Formula  Symmetry  Case  Theory  Remark  Result
Cr3HfCN3  P4/mmm  -  GGA-PBEsol  -  calculated band gap Eg 0.00 eV
HfCr2TiN2 (hafnium chromium titanium nitride)  Pm  +0.75% shear strain between [100] and [010]  GGA-PBEsol  -  electronic DOS in a window of about ±0.2 eV centered on the Fermi energy 0.687 states/eV per atom; DOS spin polarization near EF -10.70 %; largest local spin magnetic moment μ_spin 0.641 μ_B; elastic strain energy 0.254 meV atom⁻¹; shear stress 0.965 GPa
SrCaIrAuIn4  P1  -  r²SCAN  -  cell length a 5.865 angstrom; lattice parameter b 8.632 angstrom; c lattice constant 9.066 angstrom; D_calc 8.459 g/cm3; mean nearest-neighbour distance 2.846 angstrom; shortest Sr–neighbor distance in the first coordination shell 3.066 angstrom
Co4Mn3Fe intermetallic  Im-3m  -  r²SCAN  -  K0 207 GPa
Co6PtNi  C2/m  -  PET-OMat-S (machine-learned potential)  without LO-TO splitting  highest Γ-point phonon frequency 243 cm^-1
ZrNbSn2Se8 (zirconium niobium tin selenide)  Pm  -  HSE06+D3(BJ)  -  electronic DOS in a window of about ±0.4 eV centered on the Fermi energy 0.165 states/eV per atom
Ge2S2SeTe  Pm  +1% biaxial strain in the (100) plane  rev-vdW-DF2  -  calculated band gap Eg 0.00 eV
Ba2Ga3Ge (barium gallium germanide)  Imm2  -  LDA  -  electronic DOS in a window of about ±0.2 eV centered on the Fermi energy 0.542 states/eV per atom
CdInSbSe  R3m  -  WC  -  elastic stiffness constant C44 15.43 GPa; polycrystalline Poisson's ratio ν (Hill average) 0.333; longitudinal wave speed cL in a polycrystal 3.548 km s⁻¹; polycrystalline transverse sound velocity 1.776 km s⁻¹; Debye temperature from elastic wave velocities 187.0 K
BaYPdNiO5  P4mm  at 5 GPa  GGA-PBEsol  -  electronic DOS in a window of about ±0.2 eV centered on the Fermi energy 0.271 states/eV per atom
Zn4S3Te  R3m  at 6 GPa  WC  -  cell volume per atom 19.8 A^3/atom
Y5Ti3N8  R-3m  -0.8% uniaxial strain along [1-100]  PET-OMat-S (machine-learned potential)  -  elastic strain energy 0.787 meV atom⁻¹; axial stress under uniaxial loading (tensile positive) -2.477 GPa